With r2SCAN, we obtain for a (10-11)-oriented Ir3Ru surface (P63/mmc, #194) (film thickness 9.6 Å) a γ_surf of 2.94 J/m². Calculations on a (10-10)-oriented NbLi2F6 surface (P-31m, #162) (film thickness 4.3 Å) with r2SCAN yield a γ_surf of 0.36 J/m². Calculations on a (010)-oriented AgMo6 surface (Fmmm, #69) (film thickness 6.6 Å) with r2SCAN yield a γ_surf of 2.64 J/m². With r2SCAN, we obtain for a (010)-oriented GaTi2Ge3 surface (Amm2, #38) (film thickness 10.9 Å) a γ_surf of 1.84 J/m². With EAM (force field), we obtain for a (010)-oriented Cu4Pt2Co surface (Immm, #71) (film thickness 9.0 Å) a γ_surf of 2.17 J/m². Calculations on a (001)-oriented Ga2La5 surface (C2/c, #15) (film thickness 4.3 Å) with PET-OMAD-S (machine-learned potential) yield a γ_surf of 0.89 J/m². Calculations on the (010) surface of Mn6Ga5Al (Cmmm) (11.4 Å film) with PBEsol yield a γ_surf of 1.76 J/m². With LDA, we obtain for a (100)-oriented In2CuAgTe4 surface (I-42m, #121) (film thickness 9.5 Å) (remark: doubtful: it includes the strain energy of another functional's geometry) a γ_surf of 0.86 J/m². Calculations on a (010)-oriented La6CO5 surface (C2/m, #12) (film thickness 16.4 Å) with HSE06 (remark: doubtful: it includes the strain energy of another functional's geometry) yield a γ_surf of 1.02 J/m². Calculations on a (101)-oriented Zn2La3 surface (I4/mmm, #139) (film thickness 7.3 Å) with LDA (remark: doubtful: it includes the strain energy of another functional's geometry) yield a γ_surf of 1.10 J/m². Calculations on a (100)-oriented chromium monoboride surface (Cmcm, #63) (film thickness 4.3 Å) with r2SCAN yield a γ_surf of 4.40 J/m². With PBEsol, we obtain for the (100) surface of InGaNSb (Pmn21) (7.6 Å film) a γ_surf of 0.37 J/m². Calculations on the (110) surface of Ge2C (I41/amd) (11.0 Å film) with PBEsol yield a γ_surf of 1.25 J/m². With r2SCAN, we obtain for the (100) surface of CdSnZn2Te4 (I-4) (9.8 Å film) a γ_surf of 0.28 J/m². Calculations on a (101)-oriented Al5Sc4Ba surface (P4/mmm, #123) (film thickness 13.6 Å) with r2SCAN+rVV10 (remark: doubtful: it includes the strain energy of another functional's geometry) yield a γ_surf of 1.41 J/m². With r2SCAN, we obtain for a (311)-oriented Co3Rh surface (Pm-3m, #221) (film thickness 4.3 Å) a γ_surf of 2.44 J/m². Calculations on a (010)-oriented TlGeI3 surface (Pnma, #62) (film thickness 8.6 Å) with r2SCAN yield a γ_surf of 0.12 J/m². With HSE06, we obtain for a (100)-oriented Al3Ga2As3Sb2 surface (Imm2, #44) (film thickness 8.3 Å) a γ_surf of 0.65 J/m². With MACE-MPA-0 (machine-learned potential), we obtain for a (101)-oriented W4VSi3 surface (I4/mcm, #140) (film thickness 4.3 Å) a γ_surf of 2.06 J/m². Calculations on the (110) surface of Au2GaSb (I-42d) (11.2 Å film) with PET-OMat-S (machine-learned potential) (remark: doubtful: the cells may differ in a second way, such as a distortion that only some of them made, so their differences needn't come from the stated change) yield a γ_surf of 0.29 J/m². Calculations on the (001) surface of CsAuTeSe2 (C2/c) (3.6 Å film) with HSE06 yield a γ_surf of 0.07 J/m². With optPBE-vdW, we obtain for a (001)-oriented Al3GaW3Ge2 surface (C2, #5) (film thickness 13.3 Å) (remark: doubtful: it includes the strain energy of another functional's geometry) a γ_surf of 1.93 J/m². Calculations on a (11-20)-oriented RhNaRb2Br6 surface (P-3m1, #164) (film thickness 11.0 Å) with PET-MAD-S 1.6 (machine-learned potential) yield a γ_surf of 0.17 J/m². Calculations on the (11-20) surface of Sc2InS (R-3m) (3.5 Å film) with HISS (remark: doubtful: it includes the strain energy of another functional's geometry) yield a γ_surf of 1.21 J/m².